Computed values

According to r2SCAN, P substituting for C (next to 4 Ta) in TaSiC2 (P63mc) (1 in 24) has a D(E) averaged from about 0.4 eV below to about 0.4 eV above E_F of 0.251 states/eV per atom.